Calculated properties

## Nb2TiVO8 in Pmmm, +3% biaxial strain in the (001) plane, other dimensions held
DFT (PBEsol) results
average distance from each atom to its closest neighbor: 2.019 Å
distance from titanium to the closest atom in its first coordination shell: 2.036 Å
longest Ti bond length in the first coordination shell: 2.044 Å

## Ta₂O₅ in Cmmm, +2% strain along the [010] axis, no transverse cell relaxation
DFT (PBE) results
average distance from each atom to its closest neighbor: 1.961 Å
distance from tantalum to the closest atom in its first coordination shell: 1.936 Å
longest Ta bond length in the first coordination shell: 2.278 Å

## AuAg3 in Pm-3m, on the lattice of AuZn3
DFT (PBEsol) results
average distance from each atom to its closest neighbor: 2.744 Å
average Ag-site bond length (12 nearest neighbors): 2.744 Å

## Zr₃HfBa₄O₁₂ in Im3̄m, ε_biax = +2% in the (001) plane, all other strains zero
DFT (LDA) results
average distance from each atom to its closest neighbor: 2.267 Å
distance from oxygen to the closest atom in its first coordination shell: 2.065 Å
longest O bond length in the first coordination shell: 2.131 Å

## hexagonal Pd2Ge in P-62m, +3% biaxial strain in the (0001) plane, other dimensions held
DFT (PBEsol) results
average distance from each atom to its closest neighbor: 2.575 Å
distance from germanium to the closest atom in its first coordination shell: 2.527 Å
longest Ge bond length in the first coordination shell: 2.737 Å

## Pd2As in Cmc21, +1.5% biaxial strain in the (001) plane, other dimensions held
DFT (r2SCAN) results
average distance from each atom to its closest neighbor: 2.501 Å
distance from arsenic to the closest atom in its first coordination shell: 2.484 Å
longest As bond length in the first coordination shell: 3.044 Å

## FeCl₂ in P4₂/mnm, ε_biax = -2.4% in the (001) plane, all other strains zero
DFT (PBE) results
remark: not the ground state
average distance from each atom to its closest neighbor: 2.433 Å
distance from chlorine to the closest atom in its first coordination shell: 2.433 Å
longest Cl bond length in the first coordination shell: 2.454 Å

## FePt in Pm3̄m, at the lattice parameters of CoFe
DFT (PBE) results
average distance from each atom to its closest neighbor: 2.462 Å
average Pt-site bond length (8 nearest neighbors): 2.462 Å

## ordered CdS₀.₆Se₀.₄ in R3m, +1.5% strain along the [0001] axis, no transverse cell relaxation
DFT (PBEsol) results
average distance from each atom to its closest neighbor: 2.569 Å
distance from sulfur to the closest atom in its first coordination shell: 2.540 Å
longest S bond length in the first coordination shell: 2.558 Å

## PbSiO3 in R32, on the lattice of PbGeO3
DFT (PBE) results
average distance from each atom to its closest neighbor: 2.032 Å
average Si-site bond length (6 nearest neighbors): 1.944 Å

## W₄C₃ in R3̄m, at the lattice parameters of Nb₄C₃
DFT (PBEsol) results
average distance from each atom to its closest neighbor: 2.179 Å
average distance from the W site to its first coordination shell: 2.204 Å

## NbTaRb₂O₆ in P4/mmm, under +5.4% shear between [110] and [001]
DFT (PBE) results
average distance from each atom to its closest neighbor: 2.191 Å
distance from rubidium to the closest atom in its first coordination shell: 2.817 Å
longest Rb bond length in the first coordination shell: 2.939 Å